{"compound": "In4AlSb5", "space_group": "Imm2", "method": "PET-OMAD-S (machine-learned potential)", "remark": "without LO-TO splitting", "ω_max(Γ) [cm⁻¹]": 295}